Calculated properties

La4Pt4SbP3 in Imm2 was studied in MACE-MPA-0 (machine-learned potential) (remark: without LO-TO splitting), where its top optical phonon equals 324 cm⁻¹.

MgMoAu2 in P4/mmm was studied in TM, where its energy of formation equals -0.05 eV per atom.